PBEsol predicts that CoPtGe4 in R-3m has an enthalpy of formation of -0.3 eV/atom.

SevenNet-l3i5 (machine-learned potential) gives K2HfH6 in P-62m an enthalpy of formation of -0.2 eV/atom.

r2SCAN gives Ag2Te2S in C2/m an enthalpy of formation of 0.0 eV/atom.

SevenNet-0 (machine-learned potential) predicts that CaZn3PS2Cl in Immm has an enthalpy of formation of -0.8 eV/atom.